r2SCAN predicts that N$_{8}$UW$_{3}$ (space group Pm$\bar{3}$m) (remark: doubtful: the cell and its end members may not have kept one structure) has a ΔH$_{mix}$ relative to UN$_{2}$ (Fm$\bar{3}$m) and WN$_{2}$ (Fm$\bar{3}$m) of 54.59 meV/atom.